Calculated properties

- InB2N3 [P3m1], Zn-on-In substitution (ZnIn) (site 2 of 2), 1-in-8 replacement: MACE-MPA-0 (machine-learned potential) substitutional energy -1.59 eV
- K4HgP2 [R-3m], Na substituting for K (10-fold site), 1 in 16: DFT (LDA) substitutional energy 0.29 eV
- ZnAl2SiO6 [P-3m1], Ga-on-Si substitution (GaSi), 1-in-4 replacement: MACE-MPA-0+D3(BJ) (machine-learned potential) substitutional energy 0.87 eV
- CdAl2S4 [I4_1/amd], P-on-S substitution (PS), 1-in-16 replacement: DFT-PBEsol substitutional energy 2.59 eV
- BaIr2P2 [I4/mmm], Se substituting for P, 1 in 10: DFT-PBEsol substitutional energy 0.93 eV
- GeBi2Sb2Te7 [P3m1], In-on-Sb substitution (InSb) (site 1 of 2), 1-in-6 replacement: AM05 (remark: doubtful: it includes the strain energy of another functional's geometry) substitutional energy -0.20 eV
- YInScAlO6 [R3], Zn substituting for Al, 1 in 4: DFT-PBEsol substitutional energy 6.00 eV
- alpha-Al2O3, vanadium-on-Al substitution, 1-in-16 replacement: DFT-r2SCAN substitutional energy 2.27 eV
- Ga6N5P [P3m1], Ge-on-N substitution (GeN) (site 2 of 5), 1-in-15 replacement: MACE-MPA-0 (machine-learned potential) substitutional energy 3.97 eV
- K2TaNbO6 [Fm-3m], Na-on-K substitution (NaK), 1-in-6 replacement: MACE-MPA-0 (machine-learned potential) substitutional energy 0.16 eV
- BeZnO2 [I-42d], Au-on-Zn substitution (AuZn), 1-in-10 replacement: PET-OMat-S (machine-learned potential) substitutional energy 4.48 eV
- TiTaNbC3 [P3m1], Hf-on-Ti substitution (HfTi), 1-in-4 replacement: DFT-PBE substitutional energy -0.06 eV
- Al2BAs3 [P3m1], Ge-on-B substitution (GeB) (site 2 of 2), 1-in-6 replacement: DFT-PBEsol substitutional energy -1.25 eV
- GeSi5N8 [Pm], S-on-N substitution (SN) (site 6 of 8), 1-in-24 replacement: MACE-MPA-0 (machine-learned potential) substitutional energy 2.79 eV
- Si2GeSn [R3m], Bi-on-Sn substitution (BiSn), 1-in-7 replacement: MACE-MPA-0 (machine-learned potential) substitutional energy 0.73 eV
- Ga3AlP4 [P-4m2], Si substituting for P (next to 4 Ga), 1 in 16: DFT-r2SCAN substitutional energy 2.04 eV
- CaF2-type AuIn2, Ag-on-Au substitution (AgAu), 1-in-8 replacement: DFT-r2SCAN substitutional energy 0.79 eV
- hexagonal Na3Sb, Mg-on-Na substitution (MgNa) (11-fold site), 1-in-18 replacement: DFT-PBEsol substitutional energy 0.99 eV
- TiMoS4 [P-6m2], P-on-S substitution (PS) (next to 3 Mo), 1-in-16 replacement: DFT (LDA) substitutional energy 1.80 eV
- Cu2Al3 [P-3m1], Au substituting for Cu, 1 in 12: WC (remark: doubtful: it includes the strain energy of another functional's geometry) substitutional energy -0.33 eV
- TaN [P6_3/mmc], C-on-N substitution (CN), 1-in-18 replacement: DFT-r2SCAN substitutional energy 1.12 eV
- B1 HfN, P-on-N substitution (PN), 1-in-16 replacement: DFT-PBEsol (remark: doubtful: it includes the strain energy of another functional's geometry) substitutional energy 3.78 eV
- Sc7AlN8 [Cmmm], Hf-on-Sc substitution (HfSc) (site 3 of 3), 1-in-14 replacement: PET-OMat-S (machine-learned potential) substitutional energy -0.29 eV
- Li15Si4 [I-43d], As substituting for Si, 1 in 8: DFT-PBEsol substitutional energy -1.93 eV
- SbNbS4 [P3m1], Mo substituting for Nb, 1 in 4: DFT (LDA) (remark: doubtful: it includes the strain energy of another functional's geometry) substitutional energy 1.19 eV
- zinc-blende SiGe, P-on-Ge substitution (PGe), 1-in-16 replacement: revPBE (remark: doubtful: it includes the strain energy of another functional's geometry) substitutional energy 0.53 eV
- β-Si3N4 [P6_3/m], C-on-N substitution (CN) (site 1 of 2), 1-in-16 replacement: DFT-r2SCAN substitutional energy 3.60 eV
- CsAgO [I4/mmm], Cl-on-O substitution (ClO), 1-in-12 replacement: DFT (LDA) (remark: doubtful: it includes the strain energy of another functional's geometry) substitutional energy 1.36 eV
- CdZnSeTe [R3m], In-on-Zn substitution (InZn), 1-in-7 replacement: DFT-r2SCAN (remark: doubtful) substitutional energy 1.13 eV
- NiTiTa2O8 [Imm2], W-on-Ta substitution (WTa) (site 2 of 2), 1-in-6 replacement: vdW-DF-C09 (remark: doubtful: it includes the strain energy of another functional's geometry) substitutional energy 2.66 eV
- BiSbSe2Te, P-on-Te substitution (PTe) in a sheet, 1-in-7 replacement: DFT-r2SCAN substitutional energy 1.17 eV
- ZrTi4N5 [C2/m], Sn-on-Ti substitution (SnTi) (site 2 of 2), 1-in-12 replacement: DFT-r2SCAN substitutional energy 6.57 eV